DFT results

normal spinel Mg$_2$TiO$_4$, at 5 gigapascals
functional: DFT-PBEsol
unit-cell parameter a: 8.298 angstrom
crystallographic density D$_x$: 3.731 g cm⁻³
mean nearest-neighbour distance: 1.892 angstrom
shortest O–X distance (X in the first shell): 1.826 angstrom
longest O–X distance (X = first-shell neighbor): 1.826 angstrom
relative volume change: -2.892 %
expt.: Mg2TiO4 (cubic, Fd-3m) at ambient pressure: density 3520 kg/m³; Mg2TiO4 (spinel, Fd-3m) at ambient pressure: a = 8.445 Å (quenched from 1500 C)

rhombohedral TiTaW$_2$Mo$_4$ in #166
functional: DFT-PBEsol
unit-cell parameter a: 4.454 angstrom
unit-cell edge length c: 21.83 angstrom
crystallographic density D$_x$: 13.02 g cm⁻³
mean nearest-neighbour distance: 2.712 angstrom

rhombohedral Fe$_3$SnGe in #160, biaxial ε$_∥$ = -1.5%, (0001) plane
functional: DFT-PBE
unit-cell parameter a: 5.106 angstrom
unit-cell edge length c: 19.49 angstrom
crystallographic density D$_x$: 8.128 g cm⁻³
mean nearest-neighbour distance: 2.532 angstrom
shortest Sn–X distance (X in the first shell): 2.562 angstrom
longest Sn–X distance (X = first-shell neighbor): 2.782 angstrom

tetragonal NbRuCoAl in #99, uniaxially strained by +2% along [001]
functional: DFT-PBEsol
unit-cell parameter a: 3.039 angstrom
unit-cell edge length c: 5.926 angstrom
crystallographic density D$_x$: 8.494 g cm⁻³
mean nearest-neighbour distance: 2.586 angstrom
shortest Ru–X distance (X in the first shell): 2.612 angstrom
longest Ru–X distance (X = first-shell neighbor): 3.039 angstrom

2H delafossite CuInO$_2$, biaxial ε$_∥$ = -1.2%, (0001) plane
functional: DFT-PBEsol
unit-cell parameter a: 3.260 angstrom
unit-cell edge length c: 11.67 angstrom
crystallographic density D$_x$: 6.505 g cm⁻³
mean nearest-neighbour distance: 1.921 angstrom
out-of-plane strain ε$_⊥$ for the (0001) orientation: 0.775 %

monoclinic InGa$_4$AlN$_6$ in #8, uniaxially strained by +1% along [100]
functional: DFT (LDA)
unit-cell parameter a: 11.93 angstrom
b: 3.189 angstrom
unit-cell edge length c: 7.604 angstrom
crystallographic density D$_x$: 6.010 g cm⁻³
mean nearest-neighbour distance: 1.930 angstrom
shortest In–X distance (X in the first shell): 2.085 angstrom

Ge5Si7 in P3m1
functional: DFT-PBE
unit-cell parameter a: 3.946 angstrom
unit-cell edge length c: 19.30 angstrom
crystallographic density D$_x$: 3.572 g cm⁻³
mean nearest-neighbour distance: 2.401 angstrom

trigonal Cd$_2$HgS$_2$Se in #156
functional: DFT-PBEsol
unit-cell parameter a: 4.196 angstrom
unit-cell edge length c: 10.29 angstrom
crystallographic density D$_x$: 6.014 g cm⁻³
mean nearest-neighbour distance: 2.553 angstrom